First-principles data

Compound; Symmetry; Case; Method; Remark; Result
cubic CsLi₂Sb; Fm-3m; -; DFT-PBEsol; -; cell volume per atom 27.1 Å^3/atom
tetragonal BaPtZn₂Sn; I4mm; -; DFT-HSE06; -; computed band gap 0.00 eV
HfZr3I8; R3m; -; HSE06+D3; -; computed band gap 0.92 eV
monoclinic Ba₄SbAs₃O₁₄; C2/m; -; DFT-r2SCAN; -; cell volume per atom 13.5 Å^3/atom
CdAlSbSe; R3m; -; DFT-PBEsol; -; "hole effective mass (harmonic mean over directions) 0.151 m₀; G_H 22.37 GPa; Young's modulus (Voigt–Reuss–Hill average) 58.72 GPa; stiffness matrix element C11 86.33 GPa; stiffness matrix element C12 35.92 GPa"
half-Heusler NbIrGe; -; -; WC; -; computed band gap 0.60 eV
trigonal TaTi₂Si₃C₆; P3m1; -; vdW-DF2; doubtful: the average over energy may be far from the value at the Fermi level itself, and can even change the other way; density of electronic states g(E) within roughly 0.4 eV on either side of the Fermi level 0.251 states/eV per atom
GaInAsSb; P3m1; +1.5% biaxial strain in the (11-20) plane; DFT-PBEsol; -; cell volume per atom 29.0 Å^3/atom
tetragonal YHfSb; P4/nmm; -; vdW-DF3-opt1; -; heat of formation -0.79 eV per atom
monoclinic Rb₄Sn₃GeSb₂Bi₂; Cm; -; DFT-PBEsol; -; cell volume per atom 37.7 Å^3/atom
orthorhombic Al₆CuNi₅; Immm; -; EAM (force field); -; cell volume per atom 16.4 Å^3/atom
tetragonal ScIrSi₃; I4mm; -; OFR2; -; density of electronic states g(E) within roughly 0.2 eV on either side of the Fermi level 0.294 states/eV per atom
triclinic Cu₂InBTe₃Se; P1; -; PET-MAD-S 1.6 (machine-learned potential); -; heat of formation -0.17 eV per atom
cubic ScAgCuAl; F-43m; -; DFT (LDA); -; cell volume per atom 15.4 Å^3/atom
orthorhombic CaS₂; Immm; -; LC-ωPBE; -; minimum optical phonon frequency ω_min at the Γ point (imaginary modes negative) 148.0 1/cm
monoclinic Ag₂Cd₂I₃Cl₃; Cm; -; PET-OMAD-S (machine-learned potential); -; cell volume per atom 29.1 Å^3/atom
Y2ZrN3; I4/mmm; -; TPSS; -; density of electronic states g(E) within roughly 0.2 eV on either side of the Fermi level 0.187 states/eV per atom
Li2MnSnSe4; I-4; +3% biaxial strain in the (001) plane, other dimensions held; RS-DDH; -; largest single-site spin moment (m_max) 4.549 μ_B
tetragonal Sr₂CrTaO₆; I4/m; -; PBEsol+SOC; not the ground state; computed band gap 0.75 eV
tetragonal BaAg₂SiSe₄; I-42m; -; DFT-r2SCAN; -; cell volume per atom 26.3 Å^3/atom
tetragonal CdGa₂O₄; P-42m; (001) biaxial strain, ε = +2.4%; DFT-PBEsol; -; static ε_r 8.1
trigonal AuCuGa; P3m1; -; DFT-PBEsol; -; "density of electronic states g(E) within roughly 0.2 eV on either side of the Fermi level 0.296 states/eV per atom; ⟨v_F⟩ 8.964 10⁵ m/s; stiffness matrix element C11 174.0 GPa; stiffness matrix element C12 98.48 GPa; stiffness matrix element C13 91.38 GPa; stiffness matrix element C33 190.0 GPa"
Mo5PtAl2; P-4m2; -; SevenNet-0 (machine-learned potential); -; cell volume per atom 15.4 Å^3/atom
GaAl6P3As4; C2/m; -; DFT (LDA); -; cell volume per atom 16.9 Å^3/atom